TaPt2B (P-1)
functional: r²SCAN
ΔHf: -0.60 eV atom⁻¹

rhombohedral Fr4MnCl6 (R-3c)
functional: r²SCAN+U+rVV10
ΔHf: -2.07 eV atom⁻¹

CaSn8 (P-3m1)
functional: r²SCAN
ΔHf: -0.14 eV atom⁻¹

orthorhombic CoNiB (Ima2)
functional: r²SCAN
ΔHf: -0.19 eV atom⁻¹

HfZr3C2 (Imm2)
functional: r²SCAN
ΔHf: -0.75 eV atom⁻¹

tetragonal CoPd2Zn3 (P4/mmm)
functional: GGA-PBEsol
ΔHf: -0.38 eV atom⁻¹

monoclinic Cu3VO5 (P2/m)
functional: r²SCAN+U
ΔHf: -1.33 eV atom⁻¹

HfMo2O6 (Pbcn)
functional: r²SCAN
ΔHf: -2.63 eV atom⁻¹